Computed values

With RPBE//rev-vdW-DF2, we obtain for the conversion of adsorbed CH2C and adsorbed oxygen into adsorbed CHC and adsorbed OH on Ru(10-11) an energy barrier measured from the isolated adsorbed reactants of 1.39 eV.